Computed values

Crystal & Symmetry & Theory & Remark & Bulk modulus B [GPa] \\
\hline
PdNiSi$_4$ & R$\bar{3}$m, #166 & MACE-MPA-0 (machine-learned potential) & doubtful: it relaxed to a cell whose proportions differ from the given one's by over 8% & 147 \\